Computed values

Within PBE, NbMoO₄ (Cmmm, No. 65) (with the lattice vectors of NbTiO₄) is found to have a net magnetic moment of 0.25 μB/atom.
Within r2SCAN+rVV10, WReSe₄ (P6̄m2, No. 187) is found to have a net magnetic moment of 0.16 μB/atom.
Within r2SCAN, NiAlF₅ (C2/m, No. 12) is found to have a net magnetic moment of 0.00 μB/atom.
Within PBE, κ-AlCo₃C (with the lattice vectors of MgCo₃C) is found to have a net magnetic moment of 0.00 μB/atom.
Within PBE+U+D3(BJ), β-Cu2P2O7 (C2/m) (+1% biaxial strain in the (100) plane) (remark: not the ground state) is found to have a net magnetic moment of 0.18 μB/atom.
Within PBE, HfCrNbN3 (I4mm) (on the lattice of HfTiNbN3) is found to have a net magnetic moment of 0.37 μB/atom.
MoWRu₄Co₂ (P6̄m2, No. 187) (under biaxial strain of -2% in the (0001) plane) was studied in PBE, where its net magnetic moment equals 0.36 μB/atom.
Within PBE, IrWO₅ (Amm2, No. 38) (+1.6% biaxial strain in (001), no Poisson relaxation) is found to have a net magnetic moment of 0.00 μB/atom.
Pb₂FeHgO₄ (P4/mmm, No. 123) was studied in WC, where its net magnetic moment equals 0.39 μB/atom.
Within PBE, Zr₂V₃N₅ (R3̄m, No. 166) (-0.75% [0001] uniaxial strain) is found to have a net magnetic moment of 0.01 μB/atom.
Eu3Au3Sb4 (I-43d) was studied in PBE+U, where its net magnetic moment equals 0.00 μB/atom.
manganese chloride (C2/m, No. 12) was studied in PBEsol, where its net magnetic moment equals 0.00 μB/atom.